DFT results

YScSi2O7 [C2, #5], -2% (001) biaxial strain by DFT-PBE → lattice parameter along the a axis 6.615 Å, unit-cell edge length b 8.600 Å, lattice parameter c 4.823 Å, density 3.727 g/cm³, average nearest-neighbor distance ⟨d_NN⟩ 1.733 Å, smallest first-neighbour distance of silicon 1.634 Å
YSc2N3 [Cmcm, #63], -2.25% uniaxial strain parallel to [010] by PET-OMat-S (machine-learned potential) → lowest zone-center optical phonon frequency (negative if imaginary) 116.4 1/cm